Simulation summary

We ran PBEsol on the (1 0 0) face of La₂OSn [P4/nmm, No. 129] (slab thickness = 9.4 Å) and found that its density of states within about 0.2 eV of the Fermi energy is 0.432 states/eV per atom.
We ran PBEsol on Fe₄RuSi₇ [I4/mmm, No. 139] (middle impurity pair) and found that its density of states within about 0.4 eV of the Fermi energy is 0.661 states/eV per atom, its spin polarization around the Fermi energy is -2.42 %, its total spin magnetic moment of the cell is 1.359 μB, its maximum local spin moment is 0.233 μB and its defect–defect interaction energy (negative if attractive) is 1.206 eV.
We ran PBEsol on a neutral platinum vacancy defect in CoNi₂Pt [P4/mmm, No. 123] (32 atoms/cell) and found that its density of states within about 0.4 eV of the Fermi energy is 1.356 states/eV per atom, its spin polarization around the Fermi energy is -63.89 %, its total spin magnetic moment of the cell is 28.67 μB and its maximum local spin moment is 1.882 μB.
We ran HSE06 on a neutral titanium-on-tantalum antisite defect (site 2 of 2) in C₆Nb₂Ta₃Ti [P1̄, No. 2] (24-atom cell, chemical potentials of the pure elements) (remark: doubtful: it includes the strain energy of another functional's geometry) and found that its E_f is -0.60 eV.
When the (1 1 0) face of MnNbRuTi [F4̄3m, No. 216] (slab thickness = 6.5 Å) is calculated with LDA (remark: doubtful: it includes the strain energy of another functional's geometry), the specific surface energy is 3.12 J/m2.
When a (110) thin film of BeSb₂Sn (approximately 11 Å thick, indexed in the ordered unit cell, with P on the outermost Sb sites) is calculated with optB86b-vdW, the ionization potential is 4.90 eV.
We ran r²SCAN on HgPb₂Se₄Sn [P2/m, No. 10] and found that its V/N is 27.4 Å^3/atom.
When a substitutional zirconium impurity at the scandium site (next to 2 As and 3 S) in As₄S₃Sc₈ [C2/m, No. 12] (on 1 of 16 sublattice sites) is calculated with HSE06, the substitution energy is 0.71 eV.